harmonic transition-state theory on RPBE//rev-vdW-DF2 run on reaction Ru(dmbd)(CO)3* → Ru(CH3C(CH2)C(CH2)CH2)(CO)3* + H* on Ru(10-15) precovered with 1.2 dmbd per nm², 1.69 nm² cell, dmbd: 2,3-dimethylbutadiene (remark: may be too fast, as any rise to the separated fragments isn't counted) finished: log10 of the reactive uptake coefficient at 300 °C, excluding site blocking by the layer = -8.7
harmonic transition-state theory on rev-vdW-DF2 run on reaction HCOOH* → HCO* + OH* on Ir(111) precovered with 1.9 hfac per nm², 1.61 nm² cell, hfac: hexafluoroacetylacetonate (remark: this method missed its lab check on clean surfaces' barriers; any barrier to entering the layer is left out) finished: log10 of the reactive uptake coefficient at 300 °C, excluding site blocking by the layer = -2.7